LC-ωPBE-D3(BJ)/SMD//B3LYP-D4 predicts that the aqueous cleavage of the Si-N bond of Si(NH2)F2-N(SiH3)2 (a cluster model of silicon nitride) by two HF (3 further explicit waters, etchant at 1 mol/L, its parts already together, associative path) (remark: this method missed its lab check; the change with temperature is unreliable; rough, as its top isn't a saddle; ωB97M-V's Si-N barriers are far below those from measured etch rates) has a log₁₀(k_TST/s⁻¹) per bond (80 °C, [preassociated etchant] = 1 M) of 5.5.

HISS gives an O vacancy near the a-Al2O3/ZnO(11-20) interface (2.3 Å into the amorphous Al2O3 from interface 2, at a site bonded to 3 Al) (remark: one site in one model; not converged with the cell's size; the same calculation in HSE06 missed its lab check) a thermodynamic charge transition level ε(+1/0) referenced to the ZnO valence band maximum of 3.29 eV.